Computed values

Q: What does GGA-PBE give for the (001) surface of SrLu4Rh5 [P4/mmm] (another cut)?
A: The surface energy γ is 1.24 J m-2.

Task: estimate the GGA-PBE result for Ir₃Co₅P₄ [No. 215].
Answer: magnetic moment per atom 0.00 μB per atom

Task: estimate the band-to-band tunnelling in the simulated diode, from HSE06-matched PBE bands result for a 0.6 µm GaAs film with a doping density of 1 × 10^15 cm^-3.
Answer: log₁₀ of the tunnelling current density Jt at the breakdown voltage -11.5 A/cm²

Task: estimate the VASP (PBEsol) result for sodium-doped Cu₂O with a dopant concentration of 10^17 cm⁻³, grown at 450 °C and anion share 0.
Answer: EA − EV 0.145 eV

Q: What does r2SCAN meta-GGA give for ZnCdGeO₄ [No. 24]?
A: The formation energy ΔEcp relative to the most competing phases is 43 meV atom⁻¹.

Task: estimate the HSE06, with the vacuum from r2SCAN+rVV10 result for a ZnBa₂N₂(101) slab [No. 139].
Answer: ionization energy (HSE06) 1.93 eV and electron affinity χ calculated with HSE06 0.69 eV

Q: What does PBE0 give for CuY₂CsO₄ [No. 187]?
A: The Eg^PBE0 is 4.01 eV.

Task: estimate the HSE06 hybrid DFT result for Ga2I3 [P21/c].
Answer: theoretical min. direct gap 3.06 eV

Task: estimate the r2SCAN meta-GGA result for an interstitial H atom (Hᵢ) in Mg₂Sc [No. 65].
Answer: Eb of one added H atom 0.67 eV, ΔV on adding one H atom 1.0 Å^3 and change in the cell's net magnetic moment due to a single hydrogen interstitial 0.00 μ_B

Task: estimate the r2SCAN meta-GGA result for Cu₄Er₃Si₄ [No. 71].
Answer: average volume per atom 16.3 Å3/atom

Q: What does r2SCAN meta-GGA give for NaSbF₆ [No. 148]?
A: The self-trapping energy for holes is 1.72 eV, the STH level depth is 4.05 eV and the hole polaron hopping barrier is 0.29 eV.

Task: estimate the r2SCAN+U+rVV10 result for FeGaO2Cl2 [P21].
Answer: maximum magnetic moment on an individual atom 3.76 μ_B, Js 0.00 T and lowest energy among non-FM spin configurations, referenced to FM -94 meV per magnetic atom

Task: estimate the GGA-PBE result for AuBa₂Ge [No. 38].
Answer: formation energy -0.60 eV atom⁻¹

Q: What does r2SCAN meta-GGA give for AgCa₂Si [No. 12]?
A: The magnetic moment per atom is 0.00 μB per atom.

Task: estimate the r2SCAN meta-GGA result for AlKCs₂O₃ [No. 12].
Answer: formation energy -2.10 eV atom⁻¹

Q: What does VASP (HSE06 single points, Freysoldt) give for the complex of one Sn impurity and an adjacent vacancy (CN = 4 vacant site) in polar-phase HfO₂ with Δμ(O) = −2 eV?
A: The optical ionisation energy of the first captured electron is 4.56 eV.

Task: estimate the r2SCAN+rVV10 result for ε-ZrH2 [I4/mmm].
Answer: theoretical electronic band gap 0.00 eV

Q: What does HSE (33% exact exchange) with PBEsol spin-orbit shift give for zinc-doped CuI with a dopant concentration of 10^16 cm⁻³, grown at 350 °C and anion share 0.7?
A: The EA − EV is 0.150 eV.

Q: What does HSE06 multiphonon and radiative capture in SRH statistics give for the Hg impurity in 1000-nm-thick Ga₁₆In₂₀N₃₆ with a doping density of 1 × 10¹⁸ cm⁻³?
A: The log10 of the Shockley–Read–Hall lifetime is -8.87 s.

Q: What does r2SCAN+rVV10 give for the (0001) surface of PbBiReO7 [R-3]?
A: The semilocal ionisation potential IP = E_vac − EV is 8.69 eV and the CBM depth below vacuum (semi-local functional) is 6.84 eV.

Task: estimate the GGA-PBE result for Cl–Si–O–Si(NH)–F dimers at +2% strain.
Answer: combined strain and steric hindrance energy 0.54 eV per dimer and ionization energy 5.66 eV

Task: estimate the HSE06 hybrid DFT result for Co4P6N12S [I-43m].
Answer: theoretical electronic band gap 4.14 eV

Q: What does r2SCAN meta-GGA give for OsZn2H6 [R-3]?
A: The average volume per atom is 9.5 Å3/atom.

Task: estimate the PBEsol energies in the five-frequency model result for Al impurity in Cu at 650 °C.
Answer: solute tracer diffusion activation energy 2.06 eV